First-principles data

Q: What does PBEsol give for the jump of one solute Si atom into a neighboring Ag vacancy in Ag in Fm-3m (2.9 Å jump with fractional vector 0, 0.5, 0.5) (remark: not checked against measurements)?
A: The energy barrier is 0.43 eV.

Task: estimate the harmonic transition-state theory on optB88-vdW//rev-vdW-DF2 result for the decomposition of adsorbed MoH2 to adsorbed MoH and adsorbed H on the silicon-terminated (10-11) face of hexagonal MoSi2 (remark: the same calculation in rev-vdW-DF2 missed its lab check on barriers; the surface itself rearranges; an adsorbed atom has sunk below the surface; the barrier may be far too high, as the path may not begin at the reactant's lowest pose).
Answer: log10 of the forward rate constant in s⁻¹ (200 °C) 9.4, log10 of the forward rate constant in s⁻¹ (300 °C) 10.1 and log10 of the forward rate constant in s⁻¹ (400 °C) 10.6

Q: What does ωB97M-V//ωB97X-D3(BJ) give for the gas-phase dissociative ionization e⁻ + Mo(NtBu)2Br2 → Mo(NtBu)Br2⁺ + NtBu + 2 e⁻ (remark: not checked against measurements; the double hybrid and the other functionals disagree)?
A: The thermochemical threshold energy at 0 K is 12.08 eV.

Task: estimate the r²SCAN result for the (B_Si–F_O) defect complex in α-quartz silicon(IV) oxide in P3221 (charge 0, C1 symmetry, local vibrational mode: the 4th highest of 5, mainly a stretch of Si-F, in a phonon gap) (remark: its lab check passed, but had no case like this).
Answer: harmonic wavenumber 925 cm-1 and harmonic wavenumber (³⁰Si in place of ²⁸Si at a Si 1.58 Å from the defect's F) 911 cm-1

Q: What does LAK ΔSCF on r²SCAN geometries give for an O atom (of a hydroxyl; neighbours Ga at 1.92 Å (which has 4 O), Zn at 2.16 Å (5 O); H at 0.975 Å; 0.97 Å from the defect) at interstitial H (charge +1; as a hydroxyl; nearest metals Ga at 2.3 Å, Zn at 2.4 Å, Zn at 2.6 Å, In at 2.8 Å and In at 2.8 Å) in a-InGaZnO4 (remark: a learned potential made the glass; includes a lasting rearrangement of the glass; without the cell's charged background, about 0.2 eV higher per unit of positive charge)?
A: The core-level O 1s binding-energy shift (relative to its element's mean in the defect-free film) is 1.24 eV.

Q: What does RPBE ΔSCF on r²SCAN+rVV10 geometries give for a surface Ni atom (bonded to 6 Al and 4 Ni, and to C of the adsorbate; 0.1 Å below the adsorbate-free surface's top heavy atom; one of 2 alike) beside reacted GaEt3 (split into C4H10Ga (on Al and Ni) and C2H5 (on Al and Ni)) on bare, unpassivated (110) NiAl (coverage = 1.08/nm2) (remark: its lab check passed, but had no case like this; other products may be lower)?
A: The core-level Ni 2p3/2 binding energy (from the Fermi level, calibrated to one measured line) is 852.45 eV and the core-level Ni 2p3/2 binding-energy shift (relative to the substrate's own line) is -0.43 eV.

Task: estimate the LAK on r²SCAN geometries result for a Ga atom (neighbours O at 1.83, 1.85 and 1.91 Å; H at 1.56 Å; nearest metal Zn at 2.85 Å; 1.56 Å from the defect) at interstitial H (charge -1; as H on metal; nearest metals Ga at 1.6 Å, Zn at 2.4 Å, Ga at 3.0 Å, Ga at 3.2 Å and Zn at 3.3 Å) in amorphous Ga-Zn mixed oxide with a molar Ga-to-Zn ratio of 1:1 (remark: such values missed their lab check; a learned potential made the glass; usually not the lowest form at this charge).
Answer: quadrupole coupling C_Q of ⁷¹Ga -20.9 MHz and field-gradient asymmetry η 0.88

Q: What does ωB97X-D3(BJ) give for gaseous HfF4(C2H4)⁻ (doublet, anion of: (ethylene)tetrafluorohafnium)?
A: The Hirshfeld charge on the Hf atom is 0.67 e, the least positive Hirshfeld charge on one F atom is -0.35 e, the most positive Hirshfeld charge on one F atom is -0.34 e, the Hirshfeld charge on the ethylene ligand is -0.30 e, the Hirshfeld spin population on the Hf atom is 0.22 and the Hirshfeld spin population on each F atom is 0.01.

Q: What does LAK ΔSCF on r²SCAN geometries give for a Mo atom (bonded to 13 Mo at 2.54 to 3.31 Å; 2.3 Å into the electrode from the electrode's outer plane) in a stack of amorphous Al2O3 between Mo(110) electrodes with 6.2 more O per nm² (remark: atoms' shifts narrowly missed their lab check; one small model of the interface; the stack has a lower, rebuilt form)?
A: The core-level Mo 3d5/2 binding energy (from the Fermi level, calibrated to one measured line) is 228.21 eV and the core-level Mo 3d binding-energy shift (relative to the mean line inside the electrode) is 0.10 eV.

Q: What does r²SCAN+rVV10 give for isolated Zr atom on a suspended pristine 1T-PtS2 monolayer (remark: not checked against measurements; a trap on the path costs more to leave)?
A: The barrier to pass through the sheet from where it lands is 0.73 eV.

Task: estimate the PBEsol ΔSCF on r²SCAN+rVV10 geometries result for an O atom (bonded to Ru, and to 2 Rh of the surface; one of 2 alike) of intact adsorbed RuO4 on bare Rh(111) (coverage 1.01 per nm²) (remark: its lab check passed, but had no case like this; partly dissociated, with a bond stretched by over 18%; at best metastable, as a reacted form is lower).
Answer: core-level O 1s binding energy (from the Fermi level, calibrated to one measured line) 529.94 eV

Task: estimate the RPBE result for β1-Cu3Al (remark: not checked against measurements; the lattice has imaginary phonons at 295 K in one or more functionals).
Answer: Fermi surface area summed over both spins 41.4 Å⁻², mean Fermi velocity 11.9 ×10⁵ m/s and density of states at the Fermi level 0.280 states/(eV atom)

Q: What does scalar-relativistic MP2 give for a pair of neutral Y and Ir atoms in vacuum (ΔE = E_pair − ΣE_atom, lowest electronic state identified) (remark: not checked against measurements; less sure, as one determinant describes the pair poorly)?
A: The interaction energy (0.8 Å apart) is 633.2 eV.

Task: estimate the HSE06-D3(BJ)//r²SCAN+rVV10 result for the reaction Al* + NH3(g) → Al(NH3)* at a top Al atom (originally bonded to 5 F) on α-AlF3(01-12), five-coordinated site (1.92 nm^2 surface supercell) (remark: not checked against measurements).
Answer: reaction energy of the ligand's uptake -2.40 eV

Q: What does ωB97M-V//ωB97X-D3(BJ) give for SnBr2⁻ formation by electron attachment to gas-phase SnOBr2 with loss of a neutral oxygen atom (remark: not checked against measurements)?
A: The thermochemical threshold energy at 0 K is 0.55 eV.

Task: estimate the r²SCAN on HSE06 geometries result for the N_O defect in hafnium(IV) oxide in Pca21 (charge 0, spin 1/2, on the O site with 3 Hf at a mean 2.10 Å, about C1 symmetry, nucleus: O with 3 Hf at 2.04 to 2.16 Å, 2.67 Å from the atom with the most spin) (remark: the electron may be partly the host's own; in a test radical the isotropic part was over 25% off the all-electron value).
Answer: isotropic ¹⁷O hyperfine coupling a -17.0 MHz and axial ¹⁷O hyperfine coupling b (A∥ = a + 2b) -8.18 MHz

Task: estimate the HSE06 result for oxygen vacancy defect in an amorphous HfO2 capacitor with top and bottom TiN(001) electrodes and 5.2 more oxygen atoms per nm² (2.1 angstrom from the electrode's outer atomic plane at interface no. 2, bonding partners 2 Hf and 1 Ti, 8.6×10¹³ per square centimetre) (remark: one site in one model; includes another atom's leaving its site; includes a wider rearrangement of the stack; not checked against measurements).
Answer: formation energy at the electrode's Fermi level (against O2 molecules) 4.49 eV, scavenging energy to move this site's O into the electrode (negative if favourable) (on an inner site of the electrode's N, which is pushed towards the interface or into it) 5.16 eV and energy to move this site's O to the nearer interface (negative if favourable) 3.00 eV

Task: estimate the r²SCAN result for Sr-substituted polar orthorhombic ZrO2 with Sr on 6.25% of cation sites and 3.12% of the O sites vacant to compensate it ((111) layer strained biaxially by 0%, random alloy modelled by a single Zr30Sr2O62 SQS, no domain walls, long axis as 1 and polarization direction as 3, fluorite taken as the nonpolar reference) (remark: not checked against measurements).
Answer: piezoelectric constant e33 -1.36 C/m², piezoelectric constant e31 -1.43 C/m², piezoelectric constant e32 -2.09 C/m², piezoelectric constant e15 -0.40 C/m² and piezoelectric constant e24 0.56 C/m²

Task: estimate the harmonic transition-state theory on optB88-vdW//rev-vdW-DF2 result for the elementary step CH3CH(CH3)NC(CH3)(O)NCH(CH3)CH3* + * → CH3CH(CH3)NC(CH3)O* + CH3CH(CH3)N* on Cu(111) (remark: the same calculation in rev-vdW-DF2 missed its lab check on barriers).
Answer: log10 of the forward rate constant in s⁻¹ (200 °C) 10.7, log10 of the forward rate constant in s⁻¹ (300 °C) 11.1, log10 of the forward rate constant in s⁻¹ (400 °C) 11.4 and log10 of the backward rate constant in s⁻¹ (300 °C, per site at unit coverages) -7.3

Task: estimate the HSE06 result for near-interfacial V_O defect with one S atom added, a-HfO2 on a-InGa3Zn2O8 (distance from interface 1 into the amorphous HfO2: 0.2 Å) (remark: one site in one model; this method missed its lab check).
Answer: isotropic S-33 hyperfine coupling of the atom with the most spin (charge state +1) 22.8 MHz

Task: estimate the ωB97M-V/SMD//B3LYP-D4 result for the second intermediate in the aqueous cleavage of the Si-O bond of SiF3-OB(OH)2 (a cluster model of borosilicate glass) by F⁻ (3 further explicit waters, etchant at 1 mol/L, associative path; at this point: adduct).
Answer: Si-O Wiberg bond order (bond to the leaving group) 0.55, intrinsic atomic orbital charge on the central Si 1.99 e and intrinsic atomic orbital charge on the leaving O -0.89 e

Task: estimate the HSE06-D3(BJ)//r²SCAN+rVV10 with a ωB97M-V cluster correction result for the etch step (*Ge)(*GeF)(*Si)SiF + HF(g) → (*Ge)(*GeF)SiF2 + *SiH (HF breaking the Si-Si back bond) on Si0.5Ge0.5(100)-(2×1), with one F on each dimer atom (at the Si that starts bonded to F at 1.59, Si at 2.35, Ge at 2.39 and Ge at 2.47 Å, whose 2.35 Å bond breaks, 1.22 nm² cell) (remark: not checked against measurements; one random arrangement of the alloy).
Answer: adsorption energy before reaction (negative if bound) -0.50 eV and reaction energy (from the separated reactants to the product) -0.91 eV

Q: What does scalar-relativistic PBE0 give for a pair of neutral C and P atoms in vacuum (head-on impact, CM-frame energies, lowest electronic state obtained) (remark: not checked against measurements)?
A: The distance of closest approach (at 1 eV) is 1.202 Å, the distance of closest approach (at 3 eV) is 1.165 Å, the distance of closest approach (at 10 eV) is 1.075 Å, the distance of closest approach (at 30 eV) is 0.931 Å, the distance of closest approach (at 100 eV) is 0.691 Å and the distance of closest approach (at 300 eV) is 0.4737 Å.

Task: estimate the r²SCAN+rVV10 result for a Pca2_1 ZrO2 (101) slab in vacuum (8 cation layers) (polar direction c, strained +3% along both in-plane directions, compensating ions added per 39 Å² cell: 1 OH⁻ on the positive side, 1 H⁺ on the negative side) (remark: not checked against measurements).
Answer: mean cation Bader charge in cation layer 1 (counted from the polarization's positive face) 2.64 e, mean cation Bader charge in cation layer 2 (counted from the polarization's positive face) 2.65 e, mean cation Bader charge in cation layer 3 (counted from the polarization's positive face) 2.68 e, mean cation Bader charge in cation layer 4 (counted from the polarization's positive face) 2.68 e, mean cation Bader charge in cation layer 5 (counted from the polarization's positive face) 2.68 e and mean cation Bader charge in cation layer 6 (counted from the polarization's positive face) 2.68 e

Q: What does HSE06 give for the (Cu_Ga–O_As) defect complex in zincblende gallium monoarsenide (most stable configuration of each charge state)?
A: The lowest principal value of the elastic dipole (positive if it expands the crystal) (charge 0) is -16.0 eV, the middle principal value of the elastic dipole (positive if it expands the crystal) (charge 0) is -9.5 eV and the highest principal value of the elastic dipole (positive if it expands the crystal) (charge 0) is -1.1 eV.

Task: estimate the transition-state theory on ωB97M-V//r²SCAN+rVV10 result for the reaction N-H* + Hf(NMe2)4 → N-Hf(NMe2)3* + HNMe2 (Hf(NMe2)4 = tetrakis(dimethylamido)hafnium) on amorphous Si3N4 with 4.3×10¹⁴ cm⁻² NH2 and 4.3×10¹⁴ cm⁻² NH (1.16 nm² supercell, gas pressure 10 Pa) (remark: r2SCAN+rVV10 missed its lab check on sticking probabilities; crowded by its periodic images; its edge-sharing tetrahedra may be unusually reactive; one patch of a glass that a learned potential made; the adsorbed molecule has a nearly broken bond; the slab has a lower form).
Answer: Arrhenius activation energy of the reaction from the adsorbed state (250 °C) 0.37 eV and log10 of the rate constant of the reaction from the adsorbed state in s⁻¹ (250 °C) 9.5

Q: What does r²SCAN+rVV10 give for the removal of one surface atom as H2O(g) on HF-adsorbed hydroxylated hexagonal La2O3(0001) (0.8 HF nm⁻², rearranged OH termination) (1.20 nm^2 surface supercell) (remark: not checked against measurements; a rebuilt layer, which a real surface needn't reach; an upper bound)?
A: The removal energy (at the easiest site found, with any ligands taken from the surface) is 1.49 eV.

Task: estimate the ωB97M-V//ωB97X-D3(BJ) result for the gas-phase ion-pair formation e⁻ + Ti(NEtMe) → Ti⁻ + NEtMe⁺ (rearranged) + e⁻ (remark: not checked against measurements; unsure, as CCSD(T) disagrees; a ground state's spin is unsure).
Answer: thermochemical threshold energy at 0 K 7.79 eV

Task: estimate the transition-state theory on r²SCAN+rVV10 result for the reaction Si-O + H2O → Si-OH + H-O of one molecule with one Si-O bond in Y2Si2O7 (amorphous) (one reaction site chosen for a low transition state: 1.62 Å bond, attacked Si 4-fold coordinated by O, leaving O linked to 1 Si and 2 Y, making angles of 94° and 126° with the bond) (remark: not checked against measurements; a learned potential made the glass; other bonds change too; may be several orders of magnitude too high; the search is unsure in glasses with a metal; the attacked bond doesn't fully break; no tunnelling or back reaction).
Answer: log10 of the rate per bond in s⁻¹ (in equilibrium with the gas at 1 bar, 25 °C) -9.9

Task: estimate the PBE0-D3(BJ)//ωB97X-D3(BJ) result for the HfI2 + I⁻ channel of DEA to gaseous HfI3 (remark: not checked against measurements).
Answer: thermochemical threshold energy at 0 K 0.81 eV

Q: What does PBE0-D3(BJ) on r²SCAN+rVV10 geometries give for the reaction Si-O + NH3 → Si-NH2 + H-O of one molecule with one Si-O bond in Si4O5N2 (amorphous) (scission of a representative 1.61 Å bond, with 3 O and 1 N around the attacked silicon and 2 Si subtending 149° at the leaving oxygen) (remark: the same calculation in r2SCAN+rVV10 missed its lab check on reaction energies; a learned potential made the glass; other bonds change too)?
A: The reaction energy (from the free gas and the empty glass, negative if favourable) is 1.58 eV.

Task: estimate the r²SCAN+rVV10 result for a single Al adatom at an A-type step on Al(111) with 50% Si in the edge row, at every other site (remark: this method missed its lab check on metal adatoms; the adatom is metastable, as it's lower once it enters or rearranges the surface; the added element's arrangement is assumed).
Answer: adsorption energy at the step's foot, from the free atom (negative if bound) -3.540 eV